r²SCAN run on Ca3Pt2Bi3 [Cmcm], (010) surface finished: work function = 3.1 eV